Calculated properties

| compound | case | method | remark | quadrupole coupling C_Q of ¹⁷O [MHz] |
|---|---|---|---|---|
| amorphous InGaZnO4 cooled from the melt at 270 K/ps | O atom (bonded to 2 In, 1 Ga and 1 Zn at 2.00 to 2.45 Å), quenched structure 8, no defects | HSE06 on r2SCAN geometries | such values missed their lab check; a learned potential made the glass | 2.76 |